Within DFT-r2SCAN, Mg3Ti2O7 (space group Cmc21) is found to have an ε(0) of 44.9. ordered Cs₀.₅Li₀.₅Cl (space group No. 15) was studied in r²SCAN and r²SCAN+rVV10, where its ε(0) equals 5.6. Within DFT-r2SCAN, Ca2Bi2O5 (space group P-1) is found to have an ε(0) of 21.1. Within r²SCAN+U and HSE06, BaFe₂O(BO₃)₂ (space group No. 155) is found to have an ε(0) of 6.9. Rb₂TeSe₄ (space group No. 12) was studied in r²SCAN and r²SCAN+rVV10, where its ε(0) equals 14.3. Within DFT-r2SCAN, Zr₃Pd₄Bi₂Sb₂ (space group No. 121) is found to have an ε(0) of 21.8. Within r²SCAN+U and HSE06, MgZnCoF6 (space group P-31c) is found to have an ε(0) of 6.2. Within r²SCAN and r²SCAN+rVV10, rhombohedral ZnIn₂S₄ is found to have an ε(0) of 11.9.